{"formula": "TiSiC2", "sg": "P-4m2", "case": "at 10 GPa", "xc": "HLE17", "calculated band gap E_g [eV]": 0.85}
{"formula": "Cd2Hg2ZnS5", "sg": "R3m", "case": "+1.5% biaxial strain in the (0001) plane, other dimensions held", "xc": "DFT (PBEsol)", "calculated band gap E_g [eV]": 0.16}
{"formula": "ordered Rb1.25Na0.75S", "sg": "Pm", "xc": "DFT (r2SCAN)", "calculated band gap E_g [eV]": 2.23}
{"formula": "K2GaH5", "sg": "P4/mmm", "case": "on the lattice of K2AlH5", "xc": "GW (G0W0 from HSE06)", "calculated band gap E_g [eV]": 3.53}
{"formula": "3R-WS2", "sg": "R3m", "case": "+4.5% biaxial strain in the (0001) plane, other dimensions held", "xc": "HSE06+D3(BJ)", "calculated band gap E_g [eV]": 0.74, "experiment": "unstrained WS2 (3R, R3m): optical gap 2.07 eV"}
{"formula": "Cu2SnTe3", "sg": "Imm2", "case": "-0.8% biaxial strain in the (001) plane", "xc": "HSE12s", "remark": "doubtful", "calculated band gap E_g [eV]": 0.35}
{"formula": "AgCuZnGeTe4", "sg": "I-4", "case": "+0.75% biaxial strain in the (001) plane", "xc": "DFT (r2SCAN)", "calculated band gap E_g [eV]": 0.00}
{"formula": "Li2SiSe3", "sg": "Imm2", "case": "on the lattice of Li2GeSe3", "xc": "B3LYP", "calculated band gap E_g [eV]": 2.12}
{"formula": "Sn4Se7S", "sg": "Cm", "xc": "hybrid DFT (HSE06)", "calculated band gap E_g [eV]": 1.15}
{"formula": "KNaPb2Br6", "sg": "R3", "case": "+1.6% uniaxial strain along [1-100]", "xc": "LC-ωPBE", "calculated band gap E_g [eV]": 7.93}
{"formula": "RbCdIrBr6", "sg": "P312", "xc": "DFT (LDA)", "calculated band gap E_g [eV]": 1.90}
{"formula": "GeSi2", "sg": "P-3m1", "xc": "HSE12", "calculated band gap E_g [eV]": 1.31}